Calculated properties

Crystal; Case; Theory; Remark; Shortest Si–Si bond length [Å]; d_max(Si–Si) [Å]; Distance from surface Si to the bonded O atom of the adsorbate [Å]
(111) face of silicon whose topmost atoms each carry a single hydrogen atom; "surface Si atom (bonded to 3 Si, and to O of the adsorbate; level with the adsorbate-free surface's top heavy atom) beside reacted hexafluoroacetylacetone (enol) (turned into C5H3F6O2 (with H from the slab, on Si)), adsorbed at a surface density of 0.87 × 10¹⁴ per cm²"; r2SCAN+rVV10; other products may be lower; 2.34; 2.36; 1.69